DFT (r2SCAN) run on tetragonal SrGaAlS4 (space group P4/nbm), 300 K finished: frequency below which heat is carried (50%) = 65 cm-1, frequency below which heat is carried (90%) = 193 cm-1
HSE06 + spin-orbit coupling run on triclinic Ga3AlO6 (space group P-1), n-type carriers finished: Seebeck coefficient at 600 K (doping 1e+18 per cm³) = -433 μV/K, Seebeck coefficient at 600 K (doping 1e+19 per cm³) = -240 μV/K, Seebeck coefficient at 600 K (doping 1e+20 per cm³) = -85 μV/K
DFT (r2SCAN) run on triclinic ZnV2O6 (space group P-1), 600 K finished: lattice thermal conductivity within one 100 nm grain (a) = 1.9 W/(m K), lattice thermal conductivity within one 100 nm grain (b) = 1.9 W/(m K), lattice thermal conductivity within one 100 nm grain (c) = 2.1 W/(m K)
r2SCAN + spin-orbit coupling run on monoclinic Ca2Hf3O8 (space group C2/m), hole carriers finished: Seebeck coefficient at 900 K (doping 1e+18 per cm³) = 834 μV/K, Seebeck coefficient at 900 K (doping 1e+19 per cm³) = 636 μV/K, Seebeck coefficient at 900 K (doping 1e+20 per cm³) = 438 μV/K, Seebeck coefficient at 900 K (doping 1e+21 per cm³) = 239 μV/K
DFT (r2SCAN) run on tetragonal MgPd5Zn2 (space group I4/mmm) finished: plasma energy (a) = 4.1 eV, plasma energy (c) = 3.9 eV
DFT (r2SCAN) run on orthorhombic La3Pd4Ge4 (space group Immm) finished: rms displacement along one axis at 298 K (La) = 0.094 Å, rms displacement along one axis at 298 K (Pd) = 0.105 Å, rms displacement along one axis at 298 K (Ge) = 0.098 Å
DFT (r2SCAN) run on monoclinic AlNbO4 (space group P2/c) finished: rms displacement at 298 K (Al, a) = 0.062 Å, rms displacement at 298 K (Al, b) = 0.064 Å, rms displacement at 298 K (Al, c) = 0.059 Å, rms displacement at 298 K (Nb, a) = 0.059 Å, rms displacement at 298 K (Nb, b) = 0.059 Å, rms displacement at 298 K (Nb, c) = 0.053 Å
r2SCAN+rVV10 run on orthorhombic K2LiInAs2 (space group Cmce), 300 K finished: frequency below which heat is carried in 100 nm grains (50%) = 46 cm-1, frequency below which heat is carried in 100 nm grains (90%) = 97 cm-1
r2SCAN + spin-orbit coupling run on stannite-type Cu2MgSnSe4, n-type carriers (remark: The undoped crystal's own electrons and holes change the coefficient by 10 μV/K or more up to 10¹⁸ per cm³ at 600 K and up to 10¹⁹ at 900 K, and the second set's often at heavier doping and lower temperature too. Those values hang on the gap, and on giving electrons and holes the same relaxation time. r2SCAN usually makes a gap too narrow. HSE06 gives these bands a gap of 0.91 eV) finished: highest power factor over relaxation time (300 K) = 2.5 ×10¹⁰ W/(m K² s), highest power factor over relaxation time (600 K) = 9.1 ×10¹⁰ W/(m K² s), highest power factor over relaxation time (900 K) = 18 ×10¹⁰ W/(m K² s)
r2SCAN + spin-orbit coupling run on hexagonal CsCdBr3 (space group P6_3/mmc), n-type carriers finished: Seebeck coefficient at 300 K (doping 1e+18 per cm³) = -360 μV/K, Seebeck coefficient at 300 K (doping 1e+19 per cm³) = -175 μV/K, Seebeck coefficient at 300 K (doping 1e+20 per cm³) = -48 μV/K, Seebeck coefficient at 300 K (doping 1e+21 per cm³) = -34 μV/K
r2SCAN + spin-orbit coupling run on rhombohedral RbYS2 (space group R-3m), n-type carriers finished: Seebeck coefficient at 300 K (doping 1e+18 per cm³) = -536 μV/K, Seebeck coefficient at 300 K (doping 1e+19 per cm³) = -339 μV/K, Seebeck coefficient at 300 K (doping 1e+20 per cm³) = -156 μV/K, Seebeck coefficient at 300 K (doping 1e+21 per cm³) = -43 μV/K
r2SCAN+rVV10 run on orthorhombic Ba2GaAlTe5 (space group Cmc2_1) finished: formation energy = -1.17 eV/atom
DFT (r2SCAN) run on SrRu2O8 (space group R-3) (remark: may be too low, without LO-TO splitting) finished: highest phonon frequency = 932 cm-1
DFT (r2SCAN) run on beta′-MoO3 (space group P2_1/c) finished: highest phonon frequency = 1029 cm-1, mean phonon frequency = 406 cm-1, Debye temperature of the mean phonon frequency = 780 K, widest phonon gap = 21 cm-1, zero point energy = 75.6 meV/atom, isochoric specific heat at 298 K = 0.502 J/(g K); vs lab value: MoO3 (Pnma): Debye temperature 340 K (calorimetric, specific heat)
r2SCAN+U run on FeP3O11 (space group C2/c), at 300 K finished: frequency below which heat is carried (50%) = 47 cm-1, frequency below which heat is carried (90%) = 169 cm-1
r2SCAN+rVV10 run on monoclinic TaS3 (space group P21/m) finished: percent change of axes for 1 percent of volume (a) = 0.52, percent change of axes for 1 percent of volume (b) = 0.10, percent change of axes for 1 percent of volume (c) = 0.47